First-principles data

Si(110) surface with Cl termination, reaction GeH2(g) + Cl* → GeH2Cl* (insertion in a surface bond) at a surface Si atom, lateral cell area of 1.25 nm² / transition-state theory on HSE06-D3(BJ)//r²SCAN+rVV10 (remark: not checked against measurements; includes the strain of a crowded layer) / log k (base 10, s⁻¹) referenced to the adsorbed state, T = 800 °C: 8.2 / log k (base 10, s⁻¹) referenced to the adsorbed state, T = 1000 °C: 8.6